Simulation summary

Calculations on Cu substituting for Ir in Ni2IrGe (P4/mmm, no. 123) (substituted fraction x = 1/8) with MS0 yield a density of states within about 0.4 eV of the Fermi energy of 0.642 states/eV per atom.
With r2SCAN meta-GGA, we obtain for the (100) MoHfO4 surface (Cmmm, no. 65) (thickness t = 6.7 Å) an average nearest-neighbour interatomic distance of 1.952 angstrom, a film thickness (nucleus to nucleus) of 6.214 angstrom and a min. internuclear distance of 1.860 angstrom.
With r2SCAN+SOC, we obtain for a neutral Pt-on-Mg antisite in InPt2Mg (I4/mmm, no. 139) (pure-element reservoirs, 32-atom supercell) a formation energy E_f of 1.02 eV.
Calculations on the (001) scheelite LuPO4 surface (thickness t = 5.5 Å) with HLE16 yield an E_vac − E_CBM of 2.97 eV.
With r2SCAN meta-GGA, we obtain for the (10-10) Ga3PdMg2 surface (P6_3/mmc, no. 194) (thickness t = 13.6 Å) an average nearest-neighbour interatomic distance of 2.713 angstrom, a film thickness (nucleus to nucleus) of 12.64 angstrom and a min. internuclear distance of 2.549 angstrom.
With r2SCAN meta-GGA, we obtain for Heusler SnRu2Ti a unit-cell parameter a of 6.261 angstrom, a volumetric mass density of 9.981 g/cc, an average nearest-neighbour interatomic distance of 2.711 angstrom and an average bond length from Sn to its 8 closest atoms of 2.711 angstrom.
Calculations on Ga4PAs2Sb (Pm) with HSE12s yield a calculated widest band gap in the vicinity of the Fermi level of 0.743 eV and a calculated HOMO-LUMO energy gap ΔE_HL of 0.743 eV.
Calculations on the (11-20) Ir surface (R-3m, no. 166) (thickness t = 10.8 Å) with r2SCAN+SOC (remark: doubtful: it includes the strain energy of another functional's geometry) yield an E_surf of 2.97 J m⁻².
With PET-MAD-S 1.6 (machine-learned potential), we obtain for a neutral Ta monovacancy in Pt2Ta (Immm, no. 71) (Ta-rich limit, 27-atom supercell) a formation energy E_f of 3.36 eV.
Calculations on Sc4C3 (I-43d) with DFT-LDA yield a calculated widest band gap in the vicinity of the Fermi level of 0.262 eV and a calculated HOMO-LUMO energy gap ΔE_HL of 0.262 eV.
With DFT (PBEsol), we obtain for the (010) Cu9Ag surface (C2/m, no. 12) (thickness t = 5.4 Å) an E_surf of 1.71 J m⁻².
Calculations on Ca substituting for Hf in 1T-HfTe2 (P-3m1) (1 in 9) with rVV10 yield a substitutional energy of -0.26 eV.
With HSE06 hybrid DFT, we obtain for the (100) Hf3CSb surface (Cmcm, no. 63) (thickness t = 5.2 Å) (remark: doubtful: it includes the strain energy of another functional's geometry) an E_surf of 2.25 J m⁻².
With r2SCAN+rVV10, we obtain for the (10-10) Ga3In2NiY3 surface (P-62m, no. 189) (thickness t = 18.4 Å) a density of states within about 0.2 eV of the Fermi energy of 0.443 states/eV per atom.
With HSE06 hybrid DFT, we obtain for the (001) PbCs2BrI3 surface (Immm, no. 71) (thickness t = 9.5 Å) a calculated energy gap of 2.45 eV.
Calculations on a neutral La self-interstitial in Zn4Pt2La3 (C2/m, no. 12) (pure-element reservoirs, 27-atom supercell) with HSE06 hybrid DFT (remark: doubtful: it includes the strain energy of another functional's geometry) yield a formation energy E_f of 1.70 eV.
With DFT (PBEsol), we obtain for CaMg2Ir (Cmcm) a lowest zone-centre optic mode frequency (negative when imaginary) of 57.43 cm^-1.
With DFT (PBEsol), we obtain for HfY2MgO6 (P2_1/c, no. 14) a lowest zone-centre optic mode frequency (negative when imaginary) of 77.22 cm^-1.
With SevenNet-l3i5 (machine-learned potential), we obtain for BiCuCa (P4/nmm, no. 129) a shear modulus (VRH average) of 5.84 GPa, a polycrystalline Young's modulus (Hill) of 16.53 GPa, an elastic stiffness constant C11 of 49.42 GPa, an elastic stiffness constant C12 of 22.47 GPa, an elastic stiffness constant C13 of 22.31 GPa and an elastic stiffness constant C33 of 57.67 GPa.
Calculations on Mg substituting for Co (site 1 of 2) in Ca3Co2O6 (R-3c) (1 in 8) with r2SCAN meta-GGA yield a substitutional energy of -3.30 eV.
Calculations on Zn substituting for Ta (site 2 of 2) in 4Hb-TaS2 (P63/mmc) (1 in 12) with r2SCAN+D3(BJ) yield a substitutional energy of 3.65 eV.
Calculations on Re2SSe3 (P-1, no. 2) with rVV10 yield an average electron effective mass of 0.75 m0.
With DFT (PBEsol), we obtain for the (110) AlCu2Y3 surface (P4/mmm, no. 123) (thickness t = 4.9 Å) a density of states within about 0.2 eV of the Fermi energy of 1.214 states/eV per atom.
With DFT (PBEsol), we obtain for Ba2SrTaO6 (P21/c) a density of states within about 0.4 eV of the Fermi energy of 0.984 states/eV per atom.
With TASK, we obtain for Nb6TaTi (Amm2, no. 38) a density of states within about 0.4 eV of the Fermi energy of 1.282 states/eV per atom.
With DFT (PBEsol), we obtain for a (10-10) thin film of Rh2Cr (approx. thickness 12 Å, Ru instead of the outermost Rh) an average nearest-neighbour interatomic distance of 2.483 angstrom, a vertical height h between the lowest and highest atoms of 10.27 angstrom and a substituent–host NN distance in the slab of 2.412 angstrom.
With HSE12, we obtain for the (100) Al2AgTi surface (I-4m2, no. 119) (thickness t = 5.8 Å) (remark: doubtful: it includes the strain energy of another functional's geometry) an E_surf of 1.68 J m⁻².
With DD-PBE0, we obtain for MgAl2GeN4 (Pm) a calculated widest band gap in the vicinity of the Fermi level of 4.161 eV and a calculated HOMO-LUMO energy gap ΔE_HL of 4.161 eV.
Calculations on the (10-10) SnInPt4Ba2 surface (P-3m1, no. 164) (thickness t = 12.0 Å) with TM yield a work function Φ of 3.54 eV.
Calculations on InCuMg2S4 (I-42m, no. 121) with PET-OMat-S (machine-learned potential) yield an elastic stiffness constant C44 of 31.72 GPa, a Hill-averaged Poisson ratio of 0.333, a longitudinal wave velocity of the polycrystalline aggregate of 5.210 km s⁻¹, a v_t (polycrystal) of 2.606 km s⁻¹ and a Θ_D (elastic) of 308.8 K.
Calculations on Al2IrRu3Ti2 (P4/mmm, no. 123) with r2SCAN meta-GGA yield a density of states within about 0.4 eV of the Fermi energy of 0.311 states/eV per atom.
With EAM (force field), we obtain for Pt2Ni2Cu5Al (C2) an incompressibility of 139 GPa.